Simulation summary

Compound	Space group	Case	Method	Result
Sr2IrCu3Ga4	P-4m2	neutral Ga interstitial, 30-atom cell, from the pure elements	PET-OMAD-S (machine-learned potential)	defect formation energy 1.30 eV
A15 Nb3Ge	Pm-3n	Au at the Ge position (AuGe), substituted fraction x = 1/8	r²SCAN	substitution energy 0.80 eV